Calculated properties

Q: What does r²SCAN give for Pb3S3Se2Sn2 [No. 166] (remark: doubtful: the gap is so narrow that the bands may be inverted)?
A: The effective mass of electrons is 0.11 m₀.

Task: estimate the rVV10 result for O18Se5Te3 [No. 146].
Answer: arithmetic mean of the Voigt and Reuss shear moduli 21.54 GPa, VRH Young's modulus 55.27 GPa, maximum zone-centre phonon frequency ω_max of the modelled cell 693.5 1/cm, mixing energy relative to Te4O9 and Se4O9 in the R-3 structure 38.72 meV atom⁻¹ and VRH Poisson's ratio 0.283

Q: What does PBEsol give for AsCu3Se4 [No. 215] (P = 0.5 GPa)?
A: The lowest zone-center optical phonon frequency (negative if imaginary) is 58.76 1/cm.

Q: What does r²SCAN give for ClRb [No. 160]?
A: The theoretical direct band gap is 5.404 eV.
As measured, ClRb (NaCl structure, Fm-3m) has a band gap of 8.5 eV.

Task: estimate the LDA result for FeNbPt2 [No. 123].
Answer: mean atomic volume 14.0 Å3/atom

Task: estimate the mBJ result for Mg3BN3 [P4/mmm] (+3% biaxial strain in the (001) plane).
Answer: theoretical electronic band gap 0.94 eV

Task: estimate the LDA result for Sc3BiSe4Te2 [Cm].
Answer: effective mass of electrons 0.53 m₀

Task: estimate the r²SCAN result for Hf2PtS8Sn [No. 12].
Answer: effective mass of electrons 0.42 m₀

Task: estimate the LC-ωPBE result for SZn [No. 156].
Answer: theoretical direct band gap 8.384 eV
Experiment gives SZn (sphalerite, F-43m) a band gap of 3.6 eV.

Q: What does WC give for AuNa3Se2 [No. 167] (remark: without LO-TO splitting)?
A: The highest optical phonon frequency at Γ is 246 1/cm.

Q: What does PBEsol give for AgSc4Zr [P4/mmm] (on the lattice of MgSc4Zr)?
A: The DOS near EF (about ±0.2 eV) is 1.539 states/eV per atom, the ħω_p (directional average) is 2.892 eV, the ab-plane unscreened plasma frequency is 3.234 eV, the Drude ħω_p (c-axis component) is 2.041 eV, the product of resistivity and electron mean free path, averaged over directions is 14.64 10⁻¹⁶ Ω m² and the ρλ perpendicular to the c-axis is 12.08 10⁻¹⁶ Ω m².

Task: estimate the r²SCAN result for N6NbTa5 [No. 174].
Answer: phonon contribution to the basal-plane electrical resistivity at room temperature 14.47 micro-ohm cm, phonon-limited electrical resistivity ρc at room temperature 13.04 micro-ohm cm, λep 0.119 and electronic mean free path ℓ at room temperature 30.67 nm

Task: estimate the PBEsol result for TaWAl [Fmm2] (remark: without LO-TO splitting).
Answer: highest optical phonon frequency at Γ 344 1/cm

Task: estimate the PBEsol+DMFT result for CrIrTa2 [No. 123].
Answer: largest paramagnetic-state d-shell local moment at long times 0.091 μ_B, maximum instantaneous local moment of a d shell 1.738 μ_B and mass enhancement factor 1.030

Q: What does HSE06 give for CuHg2GaSe2S2 [P1] (remark: doubtful: it includes the strain energy of another functional's geometry)?
A: The ΔHf is -0.46 eV per atom.

Task: estimate the GFN1-xTB (tight binding) result for As2Ga4PSb [No. 160].
Answer: arithmetic mean of the Voigt and Reuss shear moduli 23.57 GPa, VRH Young's modulus 62.41 GPa, c11 91.02 GPa, c12 49.46 GPa, c13 33.89 GPa and c33 114.4 GPa